We ran HSE06@PBE on AsF₅ (I4/m) (at 1 GPa) and found that its calculated band gap is 6.04 eV.
We ran DFT (LDA) on Cu₅NiSn₂ (Amm2) (-1% (010) biaxial strain) and found that its calculated band gap is 0.00 eV.
When Ti₂NbN₃ (Cmcm) is calculated with vdW-DF-cx, the calculated band gap is 0.00 eV.
As measured, Tl4SnS4 (monoclinic) has a band gap of 2.0 eV. We ran DFT (PBEsol) on Tl₄SnS₄ (P4̄3m) and found that its calculated band gap is 0.97 eV.
Measurements on C (diamond) find a band gap of 5.5 eV (indirect, CVD diamond, EELS). When 4H diamond (C) is calculated with WC, the calculated band gap is 4.43 eV.
When ZrCd (P4/nmm) is calculated with DFT (PBEsol), the calculated band gap is 0.00 eV.
When fluorite HfH2 (Fm-3m) is calculated with PW91, the calculated band gap is 0.00 eV.
We ran HSE06@PBE on Al₆PAs₃Sb₂ (P3m1) (at 2 GPa) and found that its calculated band gap is 1.10 eV.